Computed values

r²SCAN on HSE06 geometries gives C on O's site next to a vacancy of O in HfZrO4 [Pc] (polar orthorhombic phase, Hf and Zr in alternate (001) planes, charge +3, spin 1/2, on the O site with 1 Hf and 2 Zr at a mean 2.11 Å and the O site with 2 Hf and 1 Zr at a mean 2.11 Å, about C1 symmetry, nucleus: Zr with 7 O at 2.09 to 2.29 Å, 3.18 Å from the atom with the most spin) (remark: the isotropic part lacks core polarization; in a test radical the isotropic part was over 25% off the all-electron value) an axial hyperfine parameter b of ⁹¹Zr (defined by A∥ = a + 2b) of -2.75 MHz.
HSE06 gives a vacancy of O next to a vacancy of O in monoclinic ZrO2 [P21/c] (charge -1, spin 1/2, on the O site with 4 Zr at a mean 2.21 Å and the O site with 4 Zr at a mean 2.21 Å, about Ci symmetry, nucleus: Zr with 7 O at 2.05 to 2.28 Å, 4.07 Å from the atom with the most spin, mean of 2 alike) (remark: hardly checked against measurements for such a metal; the orbital term is left out, and may be large; the isotropic part lacks core polarization) an axial hyperfine parameter b of ⁹¹Zr (defined by A∥ = a + 2b) of 0.12 MHz.